Simulation summary

r2SCAN run on N interstitial at the (103)[010] symmetric tilt GB in C11b WSi2, 1.00 nm² per solute atom (remark: not checked against measurements) finished: segregation energy from an interstitial site in bulk WSi2 (negative if bound) (most stable site) = -1.51 eV
r2SCAN run on interstitial nitrogen at the commensurate interface between tetragonal-phase WSi2(110) and silicon-terminated 3C-SiC(111), most stable interstitial site, solute density one per 0.71 nm², cells matched 4:9 at the surfaces, in-plane twist 0.2°, SiC strains -1.7% and -2.5% (remark: not checked against measurements; an idealized interface, with no sites tried inside the SiC) finished: segregation energy from an interstitial site in bulk WSi2 (negative if bound) = -4.23 eV
r2SCAN run on interstitial boron at the coincidence boundary between the (110) face of tetragonal WSi2 and the Ti-terminated TiN(111) surface, 0.71 nm² of interface per solute atom, surface cell ratio 4:9, relative rotation 0.2°, residual TiN strain 1.2% / 0.4% (remark: not checked against measurements; an idealized interface, with no sites tried inside the TiN) finished: segregation energy from an interstitial site in bulk WSi2 (negative if bound) (most stable site) = -2.59 eV
PBEsol run on interstitial C at the WSi2(110)/TaN(0001) coincidence interface (tetragonal WSi2, Ta-terminated WC-type TaN), 0.71 nm² of interface per solute atom, surface cell ratio 4:9, relative rotation 0.2°, residual TaN strain 3.1% / 2.3% (remark: not checked against measurements; an idealized interface, with no sites tried inside the TaN) finished: segregation energy from an interstitial site in bulk WSi2 (negative if bound) (most stable site) = -4.28 eV